DFT results

GGA-PBE run on InAl2N3(11-20) slab (P3m1, No. 156), 9.8 Å film finished: electron affinity = 4.08 eV
PBEsol+D3 run on 2H-copper indium oxide(11-20) slab (P6_3/mmc, No. 194), 8.4 Å film finished: electron affinity = 4.43 eV